Q: What does DD-r2SCAN give for N on O's site next to Ti on Hf's site in HfZrO4 in Pc (an ordered alloy, in its lowest form at each charge) (remark: not checked against measurements)?
A: The relaxation volume (charge +3, Fermi level at the valence band top) is 1.0 Å³, the relaxation volume (charge +3, Fermi level at the conduction band bottom) is 7.5 Å³, the slope of the formation energy with tensile biaxial strain in the (001) plane (charge +3, Fermi level at the valence band top) is -9 meV/% and the slope of the formation energy with tensile strain under uniaxial stress along [100] (charge +3, Fermi level at the valence band top) is -20 meV/%.

Q: What does r2SCAN meta-GGA give for a substitutional Ca impurity at the Si site (Ca_{Si}) in orthorhombic IrSi in Pnma (remark: not checked against measurements; may not be converged with the cell's size)?
A: The solution energy (against bulk Ca and bulk Si) is 2.75 eV.

Q: What does RPBE at r2SCAN's lattice give for Be on Ga's site next to Se on As's site in zinc-blende GaAs in F-43m (charge 0, C3v symmetry, local vibrational mode: the 2nd highest of 2)?
A: The harmonic wavenumber (64-site cell, one k-point) is 398 cm-1.

Q: What does optB88-vdW on rev-vdW-DF2 geometries give for an ordered monolayer of the carboxylic acid C13H26O2 (R-COOH → RCOO* + H*, R = dodecyl, H* on a surface anion) on uncoated hexagonal La2O3 (0001) (remark: not checked against measurements; a small difference, which magnifies errors; at one density or more, includes a rearrangement of the surface)?
A: The reaction energy per added molecule (on going from 2.99 to 3.74 per nm², negative if favourable) is -3.9 eV and the reaction energy per added molecule (on going from 3.74 to 4.99 per nm², negative if favourable) is -1.8 eV.

Q: What does PBEsol on HSE06 geometries give for Ti on In's site with added H (charge +2; 1.9 Å into the amorphous In3GaZn2O8 from the interface; nearest its centre are O at 1.9 Å, H at 2.0 Å and Ti at 2.0 Å) in a stack of amorphous Al2O3 on amorphous In3GaZn2O8 (remark: atoms' shifts narrowly missed their lab check; one small model of the interface)?
A: The initial-state O 1s binding-energy shift caused by the defect (one atom 1.9 Å from the defect's centre) is 0.41 eV, the initial-state O 1s binding-energy shift caused by the defect (one atom 2.4 Å from the defect's centre) is 0.34 eV, the initial-state O 1s binding-energy shift caused by the defect (one atom 2.5 Å from the defect's centre, the lower in value of 2 sorts there) is 1.06 eV, the initial-state O 1s binding-energy shift caused by the defect (one atom 2.5 Å from the defect's centre, the higher in value of 2 sorts there) is 1.74 eV, the initial-state O 1s binding-energy shift caused by the defect (one atom 2.6 Å from the defect's centre) is 0.34 eV and the initial-state Zn 2p binding-energy shift caused by the defect (one atom 2.6 Å from the defect's centre) is 0.57 eV.

Task: estimate the r2SCAN+rVV10//rev-vdW-DF2 result for CH3CH2OH* → CH3CH2O* + H* on ethylbenzene-precovered Mo(110) (1.7 molecules/nm²) (1.75 nm² cell, PhEt: ethylbenzene) (remark: the same calculation in rev-vdW-DF2 missed its lab check on clean surfaces' barriers; the search may have missed a lower arrangement of the layer; any barrier to entering the layer is left out).
Answer: energy of the transition state relative to the gas-phase reactant -0.68 eV

Task: estimate the HSE06 hybrid DFT result for a substitutional Al impurity at the Hf site paired with a substitutional Nb impurity at the Hf site (Al_{Hf}–Nb_{Hf}) in baddeleyite-type HfO2 (charge +1, spin 1/2, about C1 symmetry, nucleus: O with 3 Hf at 2.03 to 2.16 Å, 2.76 Å from the atom with the most spin) (remark: a lower, rearranged state exists).
Answer: isotropic ¹⁷O hyperfine coupling a -8.66 MHz, axial ¹⁷O hyperfine coupling b (A∥ = a + 2b) -7.20 MHz, quadrupole coupling eQVzz/h of ¹⁷O 1.30 MHz, field-gradient asymmetry η 0.70, net spin on the atom (in its Voronoi cell) 0.040 electrons and net s spin on the atom (in its PAW sphere) 0.001 electrons

Q: What does G0W0@ωB97X-D3(BJ)//ωB97X-D3(BJ) give for gaseous BH2(OtBu) (name: (tert-butoxy)borane)?
A: The binding energy of occupied level 13 (counted from the highest, with levels of like energy grouped) is 19.8 eV.

Task: estimate the r2SCAN on HSE06 geometries result for Mg on Ti's site next to N on O's site in anatase TiO2 in I41/amd (charge 0, spin 1/2, about Cs symmetry, nucleus: N with 1 O at 1.36 Å and 2 Ti at 1.95 to 2.02 Å, part of the defect and with the most spin).
Answer: net spin on the atom (in its Voronoi cell) 0.664 electrons

Q: What does HSEsol give for a substitutional Sb impurity at the Sn site paired with a substitutional Zn impurity at the Sn site (Sb_{Sn}–Zn_{Sn}) in rutile SnO2 (in its lowest form at each charge) (remark: not checked against measurements)?
A: The transition level above valence band (+1/0) is 0.41 eV, the pressure coefficient of the transition level's height above the valence band (+1/0) is -3 meV/GPa and the pressure coefficient of the transition level's depth below the conduction band (+1/0) is 56 meV/GPa.

Task: estimate the transition-state theory on RPBE//r2SCAN+rVV10 result for the reaction O-WF5* + AcOH → O-WF4(OAc)* + HF (co-reactant's ligand exchange; following O-H* + WF6 → O-WF5* + HF; the grafted W is bonded to one O of the surface) on low-cristobalite SiO2(101) carrying 4.9 single (Q³) SiOH groups per 100 Å² (1.63 nm² cell) (remark: r2SCAN+rVV10 missed its lab check on barriers; a lower path may exist).
Answer: log10 of the rate constant of crossing the barrier in s⁻¹ (from the adsorbed state, 300 °C) 0.1 and log10 of the rate constant of crossing the barrier in s⁻¹ (from the adsorbed state, 400 °C) 1.7

Task: estimate the PBE0-D3(BJ)//ωB97X-D3(BJ) result for the insertion channel of the gas-phase GeH2 + AlH(CH3)2 reaction leading to Al(GeH3)(CH3)2.
Answer: reaction enthalpy at 298 K -201.9 kJ/mol

Q: What does r2SCAN meta-GGA give for a Ge vacancy with added 3 H near the interface of pseudomorphic Si0.5Ge0.5 on Si(001) (3.5 Å into the Si0.5Ge0.5 from interface 1) (remark: one site in one model; a nearby site is lower; a lower state of another sort isn't counted; not checked against measurements)?
A: The binding energy (positive if bound) relative to 3 separate atoms of interstitial H 8.1 Å into the Si0.5Ge0.5 (Fermi level at the VBM of Si0.5Ge0.5) is 5.86 eV.

Q: What does rev-vdW-DF2 give for the reaction Ir(EtCp)(cod)* → Ir(cyclo[C(CHCH3)CHCHCHCH])(cod)* + H* on Ir(211) precovered with 7.7 NH per nm² (1.82 nm² cell, cod: 1,5-cyclooctadiene) (remark: this method missed its lab check on clean surfaces' barriers; the clean surface was searched harder than the layer; it binds differently on the clean surface)?
A: The energy of the transition state less that on the clean surface, both relative to the gas is 4.04 eV.

Q: What does RPBE give for a single Co adatom on Ru(0001) with Pd in a quarter of its top layer (remark: not checked against measurements; the added element's arrangement is assumed)?
A: The hopping diffusion barrier in the easiest direction is 0.718 eV.

Task: estimate the r2SCAN-D4//ωB97X-D3(BJ) result for gaseous As(NH2)(OtBu)2 (name: aminobis(tert-butoxy)arsine) (remark: not checked against measurements).
Answer: vertical ionization energy 8.25 eV and adiabatic ionization energy 7.82 eV

Q: What does binary-encounter-Bethe (BEB) theory on G0W0 levels//ωB97X-D3(BJ) give for gaseous IrF4 (name: iridium tetrafluoride) (remark: not checked against measurements)?
A: The electron-impact ionization rate coefficient (Maxwellian electrons, kT = 2 eV) is 4.1e-17 m³/s, the electron-impact ionization rate coefficient (Maxwellian electrons, kT = 3 eV) is 5.8e-16 m³/s, the electron-impact ionization rate coefficient (Maxwellian electrons, kT = 5 eV) is 5.9e-15 m³/s and the electron-impact ionization rate coefficient (Maxwellian electrons, kT = 10 eV) is 4.4e-14 m³/s.

Task: estimate the r2SCAN meta-GGA result for an In atom (bonded to 5 O; 2.90 Å from the defect) at interstitial H (charge +1; as a hydroxyl; nearest metals In at 2.6 Å, Ga at 2.6 Å, Ga at 2.7 Å, In at 2.9 Å and In at 2.9 Å) in amorphous In-Ga oxide (In:Ga = 3:1) (remark: not checked against measurements; a learned potential made the glass; without the cell's charged background, about 0.2 eV higher per unit of positive charge; with the core hole its sign may differ).
Answer: initial-state In 1s binding-energy shift (relative to its element's mean in the defect-free film) 0.11 eV and initial-state In 1s binding-energy shift (relative to the same atom without the defect) 0.14 eV

Q: What does r2SCAN meta-GGA give for an O atom (bonded to 2 In, 1 Ga and 1 Zn; 3.53 Å from the defect) at interstitial H (charge +1; as a hydroxyl; nearest metals In at 2.5 Å, Ga at 2.5 Å, Zn at 2.9 Å, In at 2.9 Å and In at 3.1 Å) in amorphous oxide with a metal composition of In:Ga:Zn = 5:1:3 (remark: not checked against measurements; a learned potential made the glass; includes a lasting rearrangement of the glass; without the cell's charged background, about 0.2 eV higher per unit of positive charge; with the core hole its sign may differ)?
A: The initial-state O 1s binding-energy shift (relative to its element's mean in the defect-free film) is 0.85 eV and the initial-state O 1s binding-energy shift (relative to the same atom without the defect) is -0.13 eV.

Task: estimate the r2SCAN+rVV10//rev-vdW-DF2 result for Hf(N(CH3)2)3 adsorbed on Si-terminated HfSi(210) (axes b < c < a) (remark: the same calculation in rev-vdW-DF2 missed its lab check).
Answer: formation energy (against Hf(s), CH4(g), NH3(g) and H2(g)) 1.89 eV

Task: estimate the optB86b-vdW on r2SCAN geometries result for a substitutional Y impurity at the Mo site (Y_{Mo}) in hexagonal MoC in P-6m2 (rich limits set by the pure elements or spontaneous vacancies, ignoring other compounds) (remark: not checked against measurements).
Answer: solution energy (Mo-rich, Y from bulk Y) 3.25 eV and solution energy (C-rich, Y from bulk Y) 2.80 eV

Q: What does r2SCAN on HSE06 geometries give for a substitutional Ag impurity at the Al site (Ag_{Al}) in wurtzite AlN in P63mc (charge +1, spin 3/2, about C3v symmetry, nucleus: N with 4 Al at 1.88 to 1.89 Å, 4.78 Å from the atom with the most spin, mean of 3 alike)?
A: The quadrupole coupling eQVzz/h of ¹⁴N is -0.06 MHz and the net spin on the atom (in its Voronoi cell) is 0.029 electrons.

Q: What does PBEsol on r2SCAN geometries give for a substitutional Co impurity at the Sc site (Co_{Sc}) in cubic ScAl in Pm-3m?
A: The magnetic moment of Co is 0 μB.

Q: What does rev-vdW-DF2 give for the band of the bend of SiH bonded to C and two Si (mixed with the antisymmetric Si-C stretch of C bonded to four Si; skeletal bend at C bonded to four Si; the lower in wavenumber of 2 such; one mode per cell) at the reacting site after the step SiH2Cl2(g) → SiHCl2* + H* (at the two atoms of one dimer (bare Si and bare C)) on clean, 2×1-reconstructed (001) face of silicon (2.4 nm² cell) (remark: not checked against measurements; the product may have lower forms; less sure, as it couples to atoms that were held)?
A: The infrared intensity (per cell, field normal to the surface) is 0.0 km/mol.

Q: What does GGA-PBEsol give for Mo migration by the vacancy mechanism in θ-TaN in P-6m2 (path: the lowest for long-range travel within one plane, on Ta's site, paired with a vacancy of Ta) (remark: a rival form or path lies close; not checked against measurements)?
A: The migration barrier at a hydrostatic volume change of -1.5% is 3.916 eV, the migration barrier at a hydrostatic volume change of +1.5% is 3.606 eV, the migration barrier at -2% biaxial strain in the (001) plane is 4.042 eV, the migration barrier at +2% biaxial strain in the (001) plane is 3.398 eV, the migration barrier at -1% strain under uniaxial stress along [100] in the most favourable orientation is 3.728 eV and the migration barrier at +1% strain under uniaxial stress along [100] in the most favourable orientation is 3.661 eV.

Task: estimate the LAK on r2SCAN geometries result for a Ga atom (bonded to 5 O; to 4 O without the defect; 2.41 Å from the defect) at interstitial H (charge -1; as a hydroxyl; nearest metals Ga at 2.4 Å, Zn at 2.5 Å, Zn at 3.1 Å, Ga at 3.1 Å and Zn at 3.2 Å) in amorphous oxide of Ga and Zn in the atomic ratio 2:1 (remark: such values missed their lab check; a learned potential made the glass; it may ionize in a larger cell; metals trap two of the electrons).
Answer: quadrupole coupling C_Q of ⁷¹Ga 14.4 MHz

Q: What does r2SCAN meta-GGA give for a Zn atom (with a share of the trapped electrons; neighbours O at 1.98, 2.02 and 2.10 Å; nearest metal In at 2.72 Å; 4.08 Å from the defect) at interstitial H (charge -1; as a hydroxyl; nearest metals Zn at 2.5 Å, Zn at 2.6 Å, Zn at 2.7 Å, In at 2.9 Å and Zn at 3.2 Å) in amorphous oxide of In and Zn in the atomic ratio 1:1 (remark: not checked against measurements; a learned potential made the glass; it may ionize in a larger cell; metals trap two of the electrons, and in HSE06 such forms are almost never as stable as charge +1; without the cell's charged background, about 0.2 eV higher per unit of positive charge; with the core hole its sign may differ)?
A: The initial-state Zn 1s binding-energy shift (relative to its element's mean in the defect-free film) is 0.68 eV and the initial-state Zn 1s binding-energy shift (relative to the same atom without the defect) is 0.43 eV.

Task: estimate the r2SCAN meta-GGA result for an In atom (bonded to 6 O; 3.68 Å from the defect) at an O vacancy holding one H (charge +1; as H on metal; the missing O was bonded to 2 In and 1 Ga; nearest metals In at 2.0 Å, Ga at 2.0 Å, In at 2.1 Å, Ga at 3.2 Å and Zn at 3.6 Å) in amorphous oxide with a metal composition of In:Ga:Zn = 2:1:2 (remark: not checked against measurements; a learned potential made the glass; includes a lasting rearrangement of the glass; without the cell's charged background, about 0.2 eV higher per unit of positive charge; with the core hole its sign may differ).
Answer: initial-state In 1s binding-energy shift (relative to its element's mean in the defect-free film) 0.10 eV and initial-state In 1s binding-energy shift (relative to the same atom without the defect) 0.05 eV

Task: estimate the HSE06 band edges on the r2SCAN+rVV10 line-up result for an orthorhombic (Pca2_1) Hf0.5Zr0.5O2(001) ferroelectric capacitor with Cr(110) electrodes at zero bias (8 cation planes thick, ordered alloy, bcc Cr strained to fit the film, abrupt single-domain model, polarization counted from cubic fluorite) (remark: this method missed its lab check; the electrode is strained by up to 5.4%).
Answer: electron barrier (interface that the polarization points away from) 2.08 eV, electron barrier (interface that the polarization points toward) 2.38 eV, hole barrier (interface that the polarization points away from) 3.70 eV and hole barrier (interface that the polarization points toward) 3.40 eV

Task: estimate the HSE06 hybrid DFT result for a substitutional Hf impurity at the Al site paired with a substitutional N impurity at the O site (Hf_{Al}–N_{O}) in α-Al2O3 (charge -1, spin 1/2, about C1 symmetry, nucleus: O with 3 Al at 1.81 to 1.94 Å and 1 Hf at 2.07 Å, 2.07 Å from the atom with the most spin).
Answer: principal ¹⁷O hyperfine value (smallest in size) 8.85 MHz, principal ¹⁷O hyperfine value (middle in size) 10.2 MHz, principal ¹⁷O hyperfine value (largest in size) -11.1 MHz and core-polarization part of the isotropic ¹⁷O hyperfine coupling 3.52 MHz

Q: What does r2SCAN on r2SCAN+rVV10 geometries give for one HF molecule in borosilicate glass (Si30B8O72 model, Si:B = 15:4) (at one cell's lowest site, centred 2.53 Å from the nearest atom of the undisturbed glass, closest contact H to O 1.62 Å) (remark: not checked against measurements; the glass is a bond-switching model)?
A: The solution energy (from the free gas, negative if bound) is -0.49 eV.

Q: What does GGA-PBEsol give for perovskite-type BaTiO3 in which yttrium replaces 1 of the barium atoms and aluminum replaces 1 of the titanium atoms in 8 formula units (one quasi-random cell, stress-free, space group Cm, pseudocubic axes a ≤ b ≤ c) (remark: not checked against measurements; includes local shifts around the defects)?
A: The mean polar displacement of Ti along a is 0.028 Å, the mean polar displacement of Ti along b is 0.028 Å and the mean polar displacement of Ti along c is 0.130 Å.